Computed values

| Crystal | Symmetry | System | Method | Remark | Result |
|---|---|---|---|---|---|
| europium gallium telluride (EuGa2Te4) | I422 | - | PBE | - | net spin moment 0.00 μB per atom |
| Be2UN2 | P-3m1 | - | r2SCAN | the magnetic order is undecided | net spin moment 0.38 μB per atom |
| Fe2Ca3O5Cl2 | I4/mmm | transition: Néel | r²SCAN+U fit to orders | - | Curie-Weiss temperature from energy mapping -1366 K; width of the magnon spectrum from mapping the energies of magnetic orders onto a spin model 122 meV; magnon velocity from energy mapping 42.3 km s⁻¹ |
| vanadium carbide (V3C2) | Cmcm | species: Cu Si | r2SCAN | - | driving force (−ΔE) for reaction with solid copper 0 eV per Cu atom; first-step mass gain due to Cu uptake 0.0 %; negative of the energy of reaction with solid silicon 1.24 eV per Si atom; first-step mass gain due to Si uptake 5.3 % |